crystal & symmetry & method & remark & result \\
\hline
hexagonal SnIr$_{2}$Mg$_{4}$Si & P$\bar{6}$m2, No. 187 & r2SCAN meta-GGA & - & calculated bandgap energy 0.00 eV \\
GaCr3VSe8 & R3m & r2SCAN meta-GGA & - & volume dependence of the magnetic moment, ∂ln m/∂ln V 0.42; K 57.9 GPa \\
monoclinic Er$_{2}$SmNa$_{3}$Te$_{6}$ & C2/m, No. 12 & r²SCAN+rVV10 & 4f levels left out & calculated minimum direct band gap 2.06 eV; calculated band gap with SOC 1.13 eV; calculated minimum direct band gap with spin-orbit coupling 1.93 eV \\
tetragonal TiZr$_{2}$ScO & P4/mmm, No. 123 & r2SCAN meta-GGA & - & electronic density of states at the Fermi level N(E$_{F}$) 0.60 per eV per atom \\
tetragonal Au$_{2}$PtY & I4/mmm, No. 139 & r2SCAN meta-GGA & - & average atomic basin volume of yttrium from Bader analysis 13.1 Å3; average atomic basin volume of platinum from Bader analysis 21.4 Å3; average atomic basin volume of gold from Bader analysis 20.3 Å3 \\
trigonal NiNaCs$_{2}$Cl$_{6}$ & P$\bar{3}$m1, No. 164 & r²SCAN+U+rVV10 & - & average net Bader charge per Cs atom 0.88 e; average net Bader charge per Na atom 0.86 e; average net Bader charge per Ni atom 1.16 e; average net Bader charge per Cl atom -0.63 e \\
K3AgSn3Se8 & P4/nbm & r²SCAN+rVV10 & - & conduction-band effective mass parallel to the ab plane 0.78 m0; effective mass of electrons along the crystallographic c axis 0.37 m0 \\
triclinic NpLi$_{2}$NaBr$_{8}$ & P$\bar{1}$, No. 2 & r²SCAN+U & - & net magnetization 0.00 μB/atom \\
monoclinic SnBiS$_{2}$Cl & C2/m, No. 12 & r²SCAN+rVV10 & - & calculated bandgap energy 0.81 eV \\
Ba2Ti6O11N2 & Cm & r2SCAN meta-GGA & - & elastic tensor component C$_{46}$ 9.8 GPa \\
Y4PdSe3 & Cmmm & r2SCAN meta-GGA & - & mean imaginary dielectric constant ε₂ due to interband transitions at wavelengths of 800 to 2500 nm 21 \\
LaZrPt & P4/nmm & r2SCAN meta-GGA & - & formation enthalpy -0.91 eV/atom \\